| compound | case | theory | remark | log10 uptake rate on W(110) minus log10 uptake rate on Si₃N₄ at 150 °C | log10 uptake rate on W(110) minus log10 uptake rate on Si₃N₄ at 250 °C | log10 uptake rate on W(110) minus log10 uptake rate on Si₃N₄ at 350 °C |
|---|---|---|---|---|---|---|
| bare W(110) vs. amorphous Si₃N₄ (4.3 nm⁻² NH₂, 4.3 nm⁻² NH) | initial uptake of Mo(CO)6 after the inhibitor butyl(dimethylamino)dimethylsilane (100 Pa; a full layer wherever it stays), precursor partial pressure 10 Pa | transition-state theory on optB88-vdW//r²SCAN+rVV10 (no better than guessing on published processes) | r2SCAN+rVV10 missed its lab check on sticking probabilities; first steps on ideal surfaces, not a film's selectivity; one patch of a glass that a learned potential made; the slab has a lower form; this approach missed its lab check on selectivity; uptake on W(110) is rough | -10.5 | -8.8 | -7.7 |